CaS [P63/mmc] by r2SCAN -> hole mass (in the ab plane) 0.73 m_e, hole mass (along c) 1.0 m_e